Computed values

Q: What does DFT (r2SCAN) give for monoclinic Cu5Mn4F18 (space group P21/c)?
A: The mass per unit volume is 4.47 g cm⁻³, the signed distance to the hull of all other phases (positive above) is 1 meV per atom and the cohesive energy is 4.10 eV/atom.

Q: What does DFT (r2SCAN) give for cubic FeNiAl2 (space group Fm-3m) (non-spin-polarized)?
A: The mass per unit volume is 6.08 g cm⁻³, the cohesive energy is 4.54 eV/atom and the DOS at E_F is 0.57 per eV per atom.

Q: What does DFT (r2SCAN) give for orthorhombic CsAgMgI4 (space group I222)?
A: The mass per unit volume is 4.01 g cm⁻³, the signed distance to the hull of all other phases (positive above) is 6 meV per atom and the cohesive energy is 2.61 eV/atom.

Measurements on LiBO2 (phase not stated) find a density of 2.18 g/cm³ (298 K, monoclinic).
Task: estimate the DFT (r2SCAN) result for orthorhombic lithium metaborate (LiBO2) (space group C222).
Answer: mass per unit volume 2.94 g cm⁻³, signed distance to the hull of all other phases (positive above) 84 meV per atom and cohesive energy 5.84 eV/atom

Measurements on Pb(OH)I (orthorhombic) find a density of 6.83 g/cm³ (293 K).
Q: What does r2SCAN+rVV10 give for trigonal lead hydroxide iodide (Pb(OH)I) (space group P3m1)?
A: The mass per unit volume is 6.82 g cm⁻³, the signed distance to the hull of all other phases (positive above) is 72 meV per atom and the cohesive energy is 3.43 eV/atom.

Task: estimate the DFT (r2SCAN) result for orthorhombic NbRhSi (space group Pnma).
Answer: mass per unit volume 8.47 g cm⁻³, cohesive energy 6.45 eV/atom and DOS at E_F 0.19 per eV per atom

Task: estimate the DFT (PBE) result for cubic EuB3C3 (space group Pm-3n).
Answer: mass per unit volume 6.40 g cm⁻³, signed distance to the hull of all other phases (positive above) 322 meV per atom, cohesive energy 6.33 eV/atom and DOS at E_F 0.86 per eV per atom

In experiments on Mg2Si (Fm-3m), the density is 1.94 g/cm³ (fluorite, 293 K).
Q: What does DFT (r2SCAN) give for antifluorite dimagnesium silicide?
A: The mass per unit volume is 2.00 g cm⁻³, the signed distance to the hull of all other phases (positive above) is -85 meV per atom and the cohesive energy is 2.90 eV/atom.

Q: What does DFT (PBE) give for tetragonal Cu4FeS5 (space group I-4)?
A: The mass per unit volume is 4.42 g cm⁻³, the signed distance to the hull of all other phases (positive above) is 14 meV per atom, the cohesive energy is 3.71 eV/atom and the DOS at E_F is 0.51 per eV per atom.

Task: estimate the r2SCAN+rVV10 result for monoclinic CsVTe2 (space group C2/c).
Answer: mass per unit volume 4.64 g cm⁻³, signed distance to the hull of all other phases (positive above) 50 meV per atom and cohesive energy 3.50 eV/atom

Task: estimate the DFT (PBE) result for tetragonal Y2Pt2SbAs (space group P-4m2).
Answer: mass per unit volume 9.13 g cm⁻³, signed distance to the hull of all other phases (positive above) 63 meV per atom, cohesive energy 5.35 eV/atom and DOS at E_F 0.009 per eV per atom

Task: estimate the DFT (r2SCAN) result for tetragonal NdMnNiGe2 (space group P42/mmc).
Answer: mass per unit volume 7.55 g cm⁻³, signed distance to the hull of all other phases (positive above) 19 meV per atom and DOS at E_F 0.43 per eV per atom